Relaxed structures from a DFT study of interstitial H in amorphous In-Ga-Zn oxide (In:Ga:Zn = 2:3:1)

They can include metastable forms and reference structures, such as a clean host or a free molecule. Learned potentials proposed many of the starting structures, and made any amorphous part.

A periodic cell (Ga36HIn24O102Zn12, charge +1), relaxed in r2SCAN:
175
Lattice="13.1329 0 0 0 13.1329 0 0 0 13.1329" pbc="T T T"
O 3.81 1.906 0.312
O 9.606 3.77 0.264
Ga 9.97 1.909 0.409
In 7.48 3.716 0.496
Ga 5.078 9.51 0.488
Ga 3.945 12.521 0.503
In 7.518 7.205 0.568
O 12.458 9.138 0.572
O 10.28 11.576 0.624
O 0.422 0.097 0.67
Ga 7.089 0.027 0.819
O 11.788 5.391 0.81
Ga 12.768 1.701 0.909
O 3.632 5.061 0.938
Zn 2.919 6.89 0.941
In 8.31 10.345 0.988
O 8.223 1.524 1.138
In 12.664 7.265 1.172
O 4.907 11.157 1.269
O 0.756 3.067 1.394
O 6.589 8.947 1.409
O 2.008 10.684 1.427
O 11.138 1.049 1.668
Ga 10.062 4.981 1.709
O 3.861 8.504 1.654
O 5.829 3.24 1.806
O 9.226 6.7 1.759
O 3.339 0.094 2.097
Ga 4.425 1.704 2.055
O 6.188 6.386 2.133
O 7.532 11.889 2.118
Ga 11.073 12.27 2.132
O 1.033 6.262 2.206
O 5.969 0.715 2.426
In 1.33 12.445 2.416
O 8.34 4.253 2.5
Zn 13.075 4.528 2.49
Ga 2.892 9.747 2.708
O 9.36 9.849 2.712
In 4.645 4.767 2.762
O 12.537 11.341 2.838
Zn 5.405 8.019 2.915
In 7.319 2.302 3.125
Zn 9.919 8.094 3.102
In 5.651 11.809 3.192
O 3.602 2.806 3.299
O 11.173 4.847 3.251
O 11.912 8.135 3.346
In 7.67 5.972 3.624
O 1.479 8.864 3.571
O 9.918 12.455 3.587
O 0.873 0.936 3.692
Ga 1.742 7 3.746
O 3.469 6.355 3.788
Ga 12.898 9.758 3.849
O 4.197 10.299 3.84
Ga 1.877 2.435 3.866
O 1.015 3.994 4.058
Ga 8.793 10.955 4.058
O 8.904 2.154 4.39
O 5.897 5.006 4.401
O 1.865 11.701 4.399
O 6.984 10.745 4.53
Ga 10.127 0.846 4.567
Zn 11.956 6.607 4.551
O 8.829 7.459 4.585
O 5.728 7.933 4.799
O 11.514 2.095 4.878
In 10.295 3.822 4.918
O 4.71 12.69 4.896
O 6.198 2.43 4.982
O 0.692 6.519 5.157
Ga 3.477 11.375 5.326
Ga 1.314 0.093 5.411
O 8.409 4.781 5.397
In 4.549 1.448 5.586
In 4.605 6.262 5.604
Ga 5.993 9.569 5.586
O 12.776 10.27 5.635
O 9.706 10.483 5.614
O 2.443 1.712 5.661
Ga 1.124 4.818 5.691
Ga 6.765 3.971 5.867
O 11.174 5.591 5.936
Zn 9.36 6.343 6.142
O 10.253 0.231 6.315
Zn 8.841 9.013 6.384
O 4.396 10.145 6.437
In 11.327 11.592 6.381
O 12.982 0.196 6.508
O 2.788 4.591 6.493
H 7.928 1.947 6.638
Ga 11.584 1.659 6.7
O 2.402 12.155 6.832
O 0.204 3.666 6.857
O 5.77 5.098 6.924
O 3.539 7.228 7.084
O 7.043 9.301 7.085
Zn 0.931 10.757 7.099
O 10.5 3.335 7.166
O 7.591 2.618 7.255
Zn 1.943 2.798 7.297
O 9.513 7.659 7.482
Ga 3.647 8.963 7.599
O 4.689 1.114 7.656
In 12.016 4.917 7.85
O 1.875 9.319 7.991
O 0.594 6.303 8.106
Ga 9.012 3.405 8.225
In 2.685 5.723 8.323
O 12.482 11.432 8.268
O 11.695 1.332 8.466
O 8.356 5.076 8.523
In 3.182 0.026 8.627
Ga 13.065 0.09 8.687
O 1.401 1.403 8.673
Ga 0.888 7.997 8.791
Ga 6.671 8.961 8.836
In 6.316 5.466 8.852
Ga 5.795 1.583 9.046
Ga 9.07 6.747 8.999
O 4.814 8.888 9.045
O 2.48 3.74 9.229
O 10.855 5.897 9.217
O 5.927 3.405 9.297
O 7.231 7.288 9.384
O 4.395 5.631 9.649
O 12.546 8.704 9.601
O 4.54 11.843 9.793
O 1.77 12.163 9.801
O 7.016 0.497 9.936
O 9.273 2.618 9.859
Ga 4.207 3.713 9.998
O 2.137 7.166 10.044
O 7.519 10.12 10.029
Ga 1.132 2.729 10.06
O 12.562 3.545 10.119
Zn 12.235 10.657 10.056
Ga 11.492 7.323 10.188
O 4.322 1.663 10.316
In 11.205 1.853 10.435
O 9.745 7.854 10.399
O 12.434 0.167 10.53
Ga 3.104 11.193 10.733
In 4.024 8.184 10.812
Ga 8.065 1.684 10.894
Ga 8.938 9.383 10.995
In 6.258 11.648 11.006
O 10.34 10.637 11.072
O 2.488 9.557 11.183
O 12.479 6.525 11.5
Ga 1.218 6.556 11.521
O 1.493 1.989 11.679
O 9.58 1.01 11.846
O 4.311 3.855 11.836
O 5.162 9.867 11.842
O 13.1 10.999 11.788
In 0.936 13.009 11.761
Ga 5.04 1.858 12.04
O 6.837 2.482 12.01
O 1.298 4.799 12.022
Zn 9.625 12.228 11.958
In 12.316 4.441 12.115
O 2.805 12.153 12.297
O 4.396 7.108 12.477
O 7.759 11.888 12.518
O 11.739 2.433 12.608
O 5.534 0.097 12.733
Ga 4.933 5.385 12.654
O 6.789 5.483 12.686
O 8.546 8.824 12.707
Zn 11.476 10.416 12.777
In 1.229 9.738 12.871
O 1.465 7.603 13.011
In 2.382 3.389 13.107

A periodic cell (Ga36HIn24O102Zn12, charge +1), relaxed in HSE06:
175
Lattice="13.1329 0 0 0 13.1329 0 0 0 13.1329" pbc="T T T"
O 3.831 1.939 0.325
O 9.607 3.754 0.263
Ga 9.966 1.899 0.407
In 7.492 3.717 0.496
O 12.447 9.092 0.519
Ga 5.082 9.531 0.5
Ga 3.958 12.538 0.514
In 7.531 7.206 0.559
O 10.275 11.56 0.638
O 0.43 0.093 0.666
Ga 7.085 0.031 0.825
O 11.815 5.381 0.796
Ga 12.762 1.688 0.895
O 3.649 5.07 0.938
Zn 2.944 6.904 0.915
In 8.311 10.351 1.009
O 8.217 1.52 1.138
In 12.679 7.249 1.17
O 4.899 11.168 1.289
O 0.741 3.066 1.355
O 6.597 8.95 1.393
O 1.983 10.664 1.437
O 9.273 6.696 1.645
O 11.136 1.03 1.657
Ga 10.083 4.983 1.677
O 3.876 8.512 1.656
O 5.851 3.252 1.818
O 3.327 0.114 2.09
Ga 4.427 1.71 2.063
O 6.201 6.398 2.126
O 7.514 11.891 2.112
Ga 11.062 12.265 2.144
O 1.029 6.267 2.223
O 5.962 0.72 2.447
In 1.333 12.444 2.408
O 8.364 4.244 2.484
Zn 13.096 4.512 2.483
Ga 2.896 9.744 2.707
O 9.355 9.863 2.736
In 4.638 4.768 2.762
O 12.535 11.335 2.825
Zn 5.449 8.036 2.914
Zn 9.923 8.082 3.019
In 7.303 2.3 3.127
O 11.175 4.849 3.237
In 5.664 11.81 3.204
O 3.591 2.836 3.26
O 11.919 8.142 3.317
In 7.667 5.915 3.586
O 1.491 8.862 3.586
O 9.925 12.453 3.615
O 0.897 0.932 3.691
O 3.473 6.349 3.811
Ga 1.75 6.998 3.756
Ga 12.9 9.755 3.837
O 4.202 10.308 3.83
Ga 1.909 2.422 3.882
O 1.021 3.964 4.057
Ga 8.814 10.942 4.104
O 8.872 2.154 4.391
O 5.893 5.013 4.388
O 8.835 7.378 4.436
O 1.876 11.705 4.39
Zn 11.961 6.578 4.49
Ga 10.105 0.863 4.578
O 7.001 10.763 4.558
O 5.741 7.97 4.81
O 11.475 2.128 4.873
In 10.265 3.849 4.909
O 4.723 12.671 4.911
O 6.161 2.446 4.985
O 0.684 6.489 5.142
Ga 3.478 11.361 5.316
Ga 1.326 0.088 5.402
O 8.402 4.788 5.401
In 4.584 1.403 5.643
In 4.652 6.303 5.589
Ga 6.007 9.593 5.613
O 12.766 10.295 5.614
O 2.479 1.69 5.66
Ga 1.123 4.795 5.68
O 9.714 10.542 5.688
Ga 6.767 3.975 5.865
O 11.137 5.628 5.906
Zn 9.342 6.447 6.052
O 10.265 0.262 6.32
O 4.377 10.119 6.43
In 11.37 11.655 6.37
O 12.985 0.217 6.486
O 2.752 4.547 6.522
H 7.966 1.984 6.606
Ga 11.584 1.708 6.695
Zn 8.866 9.228 6.67
O 0.167 3.663 6.842
O 2.395 12.133 6.824
O 5.793 5.13 6.905
O 3.545 7.203 7.074
Zn 0.925 10.735 7.09
O 7.617 2.641 7.224
O 10.498 3.367 7.164
O 7.012 9.391 7.155
Zn 1.916 2.788 7.298
O 9.441 7.671 7.479
Ga 3.63 8.936 7.59
O 4.69 1.046 7.692
In 11.995 4.97 7.775
O 1.859 9.286 7.969
O 0.599 6.295 8.098
Ga 9.015 3.411 8.229
In 2.68 5.703 8.312
O 12.494 11.452 8.262
O 11.698 1.349 8.455
O 8.338 5.054 8.607
In 3.169 13.102 8.615
Ga 13.055 0.111 8.675
O 1.41 1.381 8.671
In 6.298 5.441 8.845
Ga 0.878 7.979 8.793
Ga 6.623 8.951 8.883
Ga 9.046 6.736 8.996
Ga 5.766 1.547 9.092
O 4.771 8.874 9.059
O 2.465 3.726 9.246
O 10.852 5.923 9.159
O 5.89 3.376 9.254
O 7.199 7.274 9.364
O 4.38 5.601 9.617
O 12.534 8.688 9.593
O 9.281 2.582 9.841
O 4.556 11.84 9.819
O 1.799 12.145 9.828
O 7.017 0.488 9.959
Ga 4.193 3.7 9.999
O 2.125 7.164 10.046
Ga 1.135 2.703 10.071
O 7.509 10.099 10.055
Zn 12.246 10.651 10.052
O 12.572 3.509 10.164
Ga 11.48 7.306 10.184
O 4.323 1.662 10.354
In 11.21 1.85 10.432
O 9.73 7.84 10.394
O 12.461 0.187 10.517
In 3.984 8.198 10.828
Ga 3.131 11.199 10.778
Ga 8.075 1.679 10.896
Ga 8.942 9.373 11.008
In 6.269 11.642 11.014
O 10.334 10.632 11.069
O 2.479 9.572 11.211
Ga 1.208 6.543 11.518
O 12.479 6.485 11.464
O 1.506 1.975 11.688
O 9.582 1 11.845
O 4.325 3.864 11.832
O 13.097 11.002 11.792
In 0.945 13.003 11.761
O 5.137 9.888 11.854
O 6.854 2.496 12.005
O 1.313 4.798 12.039
Zn 9.61 12.215 11.973
Ga 5.056 1.879 12.058
In 12.349 4.411 12.127
O 2.811 12.166 12.323
O 4.398 7.099 12.451
O 7.746 11.884 12.526
O 11.729 2.42 12.611
Ga 4.943 5.385 12.656
O 6.793 5.484 12.704
O 8.543 8.842 12.72
O 5.54 0.118 12.759
Zn 11.471 10.414 12.778
In 1.209 9.731 12.877
O 1.465 7.593 13.004
In 2.387 3.382 13.107

A periodic cell (Ga36In24O102Zn12), relaxed in r2SCAN:
174
Lattice="13.1329 0 0 0 13.1329 0 0 0 13.1329" pbc="T T T"
O 3.809 1.851 0.299
O 9.59 3.745 0.283
Ga 9.958 1.884 0.427
In 7.456 3.681 0.504
Ga 5.079 9.465 0.522
Ga 3.924 12.48 0.512
In 7.512 7.167 0.612
O 12.456 9.116 0.583
O 0.411 0.065 0.706
O 10.271 11.549 0.657
Ga 7.071 0.007 0.811
Ga 12.762 1.676 0.934
O 11.812 5.339 0.852
O 3.618 5.032 0.97
Zn 2.897 6.859 0.982
In 8.308 10.316 1.024
O 8.213 1.494 1.151
In 12.649 7.243 1.19
O 4.886 11.118 1.29
O 0.77 3.022 1.438
O 6.586 8.911 1.457
O 1.998 10.654 1.467
O 11.13 1.016 1.688
Ga 10.044 4.96 1.729
O 9.292 6.699 1.67
O 3.854 8.471 1.694
O 5.814 3.211 1.825
Ga 4.411 1.675 2.045
O 3.32 0.065 2.102
O 7.516 11.867 2.111
O 1.037 6.254 2.221
O 6.177 6.352 2.175
Ga 11.061 12.248 2.17
O 5.951 0.676 2.406
O 8.319 4.263 2.498
Zn 13.07 4.511 2.495
In 1.322 12.417 2.458
Ga 2.899 9.729 2.748
O 9.363 9.813 2.75
In 4.628 4.732 2.791
O 12.526 11.313 2.878
Zn 5.385 7.973 2.968
In 7.301 2.268 3.133
Zn 9.904 8.032 3.08
In 5.663 11.769 3.207
O 3.578 2.77 3.292
O 11.156 4.837 3.282
O 11.907 8.11 3.361
O 1.483 8.845 3.606
O 9.909 12.418 3.633
O 0.869 0.902 3.732
In 7.605 5.884 3.701
O 3.46 6.334 3.825
Ga 1.735 6.981 3.774
Ga 1.85 2.417 3.864
Ga 12.898 9.723 3.885
O 4.218 10.263 3.874
O 0.999 3.982 4.074
Ga 8.821 10.898 4.119
O 8.964 2.157 4.278
O 1.896 11.682 4.434
O 5.856 4.924 4.45
Zn 11.918 6.556 4.548
O 8.841 7.335 4.534
Ga 10.108 0.822 4.614
O 7.006 10.693 4.556
O 11.512 2.069 4.925
O 5.738 7.865 4.852
O 4.74 12.659 4.907
O 6.201 2.374 4.968
In 10.283 3.793 4.954
O 0.659 6.501 5.165
Ga 3.503 11.365 5.381
Ga 1.36 0.077 5.464
O 8.384 4.707 5.474
In 4.536 1.422 5.574
Ga 6.01 9.514 5.611
O 2.44 1.725 5.669
Ga 1.107 4.809 5.71
In 4.591 6.168 5.656
O 12.82 10.246 5.672
O 9.749 10.462 5.676
Ga 6.795 3.817 5.991
O 11.144 5.572 5.97
Zn 9.324 6.335 6.153
O 10.277 0.192 6.348
In 11.399 11.592 6.403
O 13.009 0.166 6.538
O 2.776 4.598 6.505
O 4.417 10.106 6.461
Zn 8.883 9.109 6.592
Ga 11.581 1.633 6.739
O 0.193 3.664 6.879
O 2.466 12.193 6.874
O 5.75 4.997 6.976
O 3.544 7.204 7.111
O 7.042 9.304 7.141
Zn 1.004 10.798 7.143
O 10.484 3.3 7.204
Zn 1.936 2.799 7.311
O 7.484 2.576 7.395
O 9.495 7.631 7.515
O 4.754 1.237 7.649
Ga 3.65 8.937 7.621
In 11.988 4.895 7.875
O 1.882 9.306 8.021
O 0.581 6.296 8.124
Ga 8.955 3.349 8.217
O 12.524 11.416 8.304
In 2.678 5.714 8.361
O 11.748 1.311 8.495
Ga 6.25 1.784 8.594
O 8.36 5.058 8.556
Ga -0.001 0.071 8.732
O 1.415 1.43 8.701
In 3.33 0.233 8.84
Ga 0.876 7.988 8.809
In 6.307 5.412 8.901
Ga 6.651 8.929 8.886
Ga 9.06 6.714 9.038
O 4.799 8.87 9.081
O 2.439 3.755 9.247
O 10.855 5.894 9.251
O 7.215 7.258 9.419
O 5.936 3.394 9.467
O 12.538 8.694 9.629
O 4.374 5.595 9.677
O 7.001 0.574 9.844
O 4.533 11.818 9.834
O 1.786 12.236 9.802
O 9.269 2.619 9.887
Ga 4.174 3.622 10.017
Ga 1.11 2.736 10.088
O 12.532 3.538 10.145
O 2.116 7.152 10.073
O 7.513 10.107 10.052
Zn 12.225 10.651 10.082
Ga 11.486 7.315 10.224
O 4.119 1.669 10.355
In 11.186 1.828 10.445
O 9.735 7.849 10.421
O 12.42 0.14 10.563
Ga 3.054 11.181 10.711
In 4.008 8.161 10.846
Ga 8.033 1.676 10.895
Ga 8.926 9.373 11.028
In 6.236 11.628 11.031
O 10.335 10.623 11.099
O 2.466 9.544 11.178
O 12.46 6.516 11.546
Ga 1.203 6.537 11.551
O 1.413 1.991 11.722
O 13.101 10.982 11.81
In 0.922 13.003 11.797
O 9.561 0.994 11.858
O 4.268 3.839 11.861
O 5.171 9.81 11.875
Ga 5.005 1.784 11.977
Zn 9.622 12.216 11.986
O 6.804 2.407 12.059
In 12.302 4.414 12.138
O 1.281 4.782 12.058
O 2.772 12.098 12.316
O 4.372 7.082 12.511
O 7.754 11.875 12.518
O 11.726 2.407 12.642
O 5.507 0.029 12.704
Ga 4.908 5.356 12.663
O 6.766 5.458 12.711
O 8.517 8.813 12.731
Zn 11.477 10.406 12.804
In 1.235 9.727 12.894
O 1.465 7.594 13.031
In 2.389 3.357 13.118
